Task: estimate the GGA-PBE result for TiCo₂PtSi₄ (Pm) (uniaxial strain ∥ [100]: -3%).
Answer: lattice constant a 5.343 Å, lattice constant b 3.372 Å, lattice constant c 6.068 Å, density 7.188 g/cm³, mean distance to the nearest neighbour 2.345 Å and shortest distance from Pt to its first shell of neighbours 2.432 Å

Task: estimate the PBE+U result for Eu₂ErTaO₆ (Fm3̄m).
Answer: lattice constant a 8.369 Å

Q: What does GGA-PBE give for SnGeSe₂ (R3̄m) (+2.4% (0001) biaxial strain)?
A: The lattice constant a is 4.239 Å, the lattice constant c is 19.92 Å, the density is 5.614 g/cm³, the mean distance to the nearest neighbour is 2.927 Å, the shortest distance from Sn to its first shell of neighbours is 3.022 Å and the longest distance from Sn to its first shell of neighbours is 3.022 Å.

Q: What does GGA-PBEsol give for TaRuN₂ (P6̄)?
A: The lattice constant a is 5.118 Å, the lattice constant c is 5.718 Å, the density is 11.91 g/cm³ and the mean distance to the nearest neighbour is 2.023 Å.

Q: What does GGA-PBEsol give for In4Al2P3Sb3 (P3m1) (+0.75% uniaxial strain along [0001])?
A: The lattice constant a is 4.292 Å, the lattice constant c is 21.24 Å, the density is 4.761 g/cm³, the mean distance to the nearest neighbour is 2.570 Å, the shortest distance from P to its first shell of neighbours is 2.368 Å and the longest distance from P to its first shell of neighbours is 2.603 Å.

Q: What does PBE+D3(BJ) give for Ta₄S₃Se₅ (Pm) (-1% (001) biaxial strain)?
A: The lattice constant a is 5.793 Å, the lattice constant b is 3.342 Å, the lattice constant c is 12.56 Å, the density is 8.298 g/cm³, the mean distance to the nearest neighbour is 2.509 Å and the shortest distance from S to its first shell of neighbours is 2.447 Å.

Task: estimate the PBE+U result for Rb₂MnV₄O₁₃ (I4mm).
Answer: lattice constant a 7.884 Å and lattice constant c 11.38 Å

Q: What does r²SCAN give for 19H-silicon carbide (+1.5% (0001) biaxial strain)?
A: The lattice constant a is 3.123 Å, the lattice constant c is 47.72 Å, the density is 3.138 g/cm³, the mean distance to the nearest neighbour is 1.893 Å, the shortest distance from C to its first shell of neighbours is 1.890 Å and the longest distance from C to its first shell of neighbours is 1.908 Å.
As measured, unstrained SiC (19H, P3m1) has a = 3.079, c = 47.85 Å. As measured, unstrained SiC (4H, P63mc) has a density of 3.16 g/cm³.